First-principles data

compound & case & functional & remark & common logarithm of the reaction rate in s⁻¹ per open site under 1 Torr of reactant gas at 100 °C & common logarithm of the reaction rate in s⁻¹ per open site under 1 Torr of reactant gas at 200 °C & common logarithm of the reaction rate in s⁻¹ per open site under 1 Torr of reactant gas at 300 °C & common logarithm of the reaction rate in s⁻¹ per open site under 1 Torr of reactant gas at 400 °C & lg(k/s⁻¹) for passage over the barrier from the adsorbed state at 100 °C & lg(k/s⁻¹) for passage over the barrier from the adsorbed state at 200 °C \\
\hline
α-cristobalite SiO2(101) with 4.9 single silanols per nm² & reaction O-Ti(OEt)3* + H2O → O-Ti(OH)(OEt)2* + EtOH (co-reactant's ligand exchange; following O-H* + Ti(OEt)4 → O-Ti(OEt)3* + EtOH; the grafted Ti is bonded to one O of the surface), 1.63 nm² cell & transition-state theory on HSE06-D3(BJ)//r2SCAN+rVV10 with a ωB97M-V cluster correction & r2SCAN+rVV10 missed its lab check on barriers; the products lie above the transition state & 4.8 & 4.1 & 3.6 & 3.3 & 7.9 & 8.9 \\
Si(100)-(2×1), with one H on each dimer atom & reaction Si-H* + Si3H8 → Si-SiH2(SiH3)* + SiH4 (ligand exchange on a hydrogen-ended surface), 1.18 nm² cell & transition-state theory on rev-vdW-DF2//r2SCAN+rVV10 & not checked against measurements & -22.1 & -17.4 & -14.3 & -12.1 & -16.3 & -10.4 \\